DFT results

tetragonal (P42/nmc) Hf$_{0.5}$Zr$_{0.5}$O$_{2}$ co-doped with 3.12 at.% Lu and 3.12 at.% Ta (cation basis) (unstressed, disorder represented by a single Hf$_{15}$Zr$_{15}$LuTaO$_{64}$ quasirandom cell) was studied in PBEsol (remark: the same calculation in r2SCAN+rVV10 missed its lab check; functionals disagree widely), where its mean static permittivity (at fixed strain) equals 83.4, its lowest principal static permittivity (at fixed strain) equals 19.3, its middle principal static permittivity (at fixed strain) equals 111.5 and its highest principal static permittivity (at fixed strain) equals 119.4.
the gas-phase dissociative ionization e⁻ + MoH2F2 → MoH2F + F⁺ + 2 e⁻ was studied in r2SCAN-D4//ωB97X-D3(BJ) (remark: not checked against measurements; a ground state's spin is unsure), where its thermochemical threshold energy at 0 K equals 22.97 eV.
A Zn atom (bonded to 5 O at 1.95 to 2.21 Å) in amorphous multicomponent oxide with In, Ga and Zn cations in a mole ratio of 1:3:2 (sample 2, generated by quenching, no defect introduced) was studied in r2SCAN with semicore states (remark: such values missed their lab check; a learned potential made the glass), where its quadrupole coupling C_Q of ⁶⁷Zn equals -30.7 MHz.
Within r2SCAN on HSE06 geometries, the (F$_{\mathrm{i}}$–O$_{\mathrm{i}}$) defect complex in 4H-silicon carbide (4H polytype, charge 0, spin 1/2, about Cs symmetry, nucleus: Si with 4 C at 1.88 to 1.91 Å, 4.6 Å from the atom with the most spin) (remark: this charge is never the stable one) is found to have a net spin on the atom (in its Voronoi cell) of 0.025 electrons.
a Ge dangling bond (backed by two Ge and one O) with P in place of the Ge near the interface of Al2O3 on Ge(001) (in the germanium, 0.8 Å away from interface 1 with Al$_{2}$O$_{3}$, top (001) face) was studied in HSE06 (remark: one site in one model; shallow levels aren't counted), where its stable charge across the gap of Ge equals 0.00 e.
Within r2SCAN, a Zn atom (bonded to 4 O at 1.96 to 2.10 Å) in amorphous multicomponent oxide with In, Ga and Zn cations in a mole ratio of 5:1:6 (sample 4, generated by quenching, no defect introduced) (remark: such values missed their lab check; a learned potential made the glass) is found to have a quadrupole coupling C_Q of ⁶⁷Zn of 16.6 MHz and a field-gradient asymmetry η of 0.60.
a stack of monoclinic HfO2(010) between Pt(111) electrodes (at interface 2) was studied in r2SCAN (remark: one small model of the interface; the same calculation in HSE06 failed its lab check), where its electron barrier from the Fermi level to the oxide's CBM equals 2.11 eV.
the reaction 2 [AlI3]2(g) + 1/2 [ScI3]2(g) + 6 H2(g) → Al3Sc(s) + AlI3(g) + 12 HI(g) was studied in RPBE//rev-vdW-DF2 (remark: this method missed its lab check, putting depositions too far uphill), where its electronic reaction energy equals 12.36 eV, its reaction free energy with each gas at 1 bar (200 °C) equals 8.73 eV, its reaction free energy with each gas at 1 bar (300 °C) equals 8.07 eV and its reaction free energy with each gas at 1 bar (400 °C) equals 7.42 eV.
Within r2SCAN+rVV10, Rh_5 on O-terminated TiN(111), O filling every site of the next N layer (lowest-energy non-flat-lying structure) (remark: an idealized termination) is found to have a shortest Rh-Rh distance within the cluster of 2.43 Å, a shortest distance to a surface O atom of 2.09 Å, a net Bader charge on the cluster of 0.93 e, a net Hirshfeld spin moment on the cluster of 1.2 μB and an adhesion energy against the free cluster frozen in this shape (positive if bound) of 4.22 eV.
One triplet O2 molecule in densified SiO$_{2}$ glass (at the critical doorway of a single cell, a ring made of 10 Si and 10 O, centred 1.98 Å from the nearest atom in the unperturbed glass structure, O–O closest approach of 2.37 Å) was studied in r2SCAN+rVV10 (remark: not checked against measurements; the glass is a bond-switching model; the search can miss sites where the gas takes an electron or reacts), where its barrier to permeation (highest point of the easiest path through the glass, relative to the free gas) equals 1.56 eV, its barrier to diffusion (highest point of the easiest path through the glass, relative to the lowest site) equals 1.71 eV and its zero-point correction to the barrier to permeation equals 0.06 eV.
an intermediate structure in the gas-phase conversion of Co(CO)$_{3}$ and H$_{2}$ into CoH$_{2}$(CO)$_{3}$ by oxidative addition (doublet, with both the old and the new bonds) was studied in PBE0-D3(BJ)//ωB97X-D3(BJ) (remark: not checked against measurements), where its enthalpy at 298 K relative to the separated reactants equals -33.6 kJ/mol.
Within rev-vdW-DF2 on r2SCAN+rVV10 geometries, one Hf atom on free-standing pristine monolayer InSe (remark: the same calculation in r2SCAN+rVV10 missed its lab check; the atom pulls one of the sheet's from its place) is found to have an energy relative to the free atom (at the transition state for passing through) of -3.55 eV.
Within LAK on r2SCAN geometries, an In atom (bonded to 5 O; to 6 O without the defect; 2.47 Å from the defect) at an O vacancy (charge +2; the missing O was bonded to 4 In; nearest metals In at 2.3 Å, In at 2.5 Å, In at 2.5 Å, In at 2.6 Å and In at 3.1 Å) in amorphous-phase In$_{2}$O$_{3}$ (remark: such values missed their lab check, which had only other elements; a learned potential made the glass) is found to have a quadrupole coupling C_Q of ¹¹⁵In of 227 MHz.
the Ir(CO)⁺ + I + 2e⁻ channel in electron ionization of gaseous IrI(CO) was studied in B2GP-PLYP-D3(BJ)//ωB97X-D3(BJ) (remark: not checked against measurements; a ground state's spin is unsure), where its thermochemical threshold energy at 0 K equals 10.98 eV.
a 4-atom rhodium cluster supported on monolayer SnS$_{2}$ in the 1T phase (no chemical reaction with the support) was studied in PBEsol (remark: the same calculation in r2SCAN+rVV10 missed its lab check; rests on an intact structure that is metastable against reacting with the surface; the flat form isn't level), where its energy of the heaped or upright form less the flat-lying form equals 1.78 eV.
palladium silicide (Pd$_{2}$Si) in P$\bar{6}$2m, No. 189 was studied in RPBE on rescaled r2SCAN geometries (remark: not checked against measurements), where its bulk ballistic conductance per area at 300 K (along [1-210]) equals 0.359 ×10¹⁵ S/m².